Simulation summary

transition-state theory on optB88-vdW//r2SCAN+rVV10 (no better than guessing on published processes) run on bare Mo(110) surface versus a methylated amorphous SiO2 surface used to model SiOCH, with 2.8 Si-CH3 and 1.4 OH per nm², initial uptake of MoCl5 after the inhibitor aniline (100 Pa; a layer with a one-molecule gap in each cell wherever it stays), p_precursor = 10 Pa (remark: r2SCAN+rVV10 missed its lab check on sticking probabilities; first steps on ideal surfaces, not a film's selectivity; one patch of a glass that a learned potential made; the slab may have a lower form; this approach missed its lab check on selectivity; uptake on Mo(110) may be too high; uptake on SiOCH is rough) finished: orders of magnitude by which uptake on Mo(110) is faster than on SiOCH at 250 °C = 2.3, orders of magnitude by which uptake on Mo(110) is faster than on SiOCH at 400 °C = 2.9, orders of magnitude by which uptake on Mo(110) is faster than on SiOCH at 550 °C = 3.2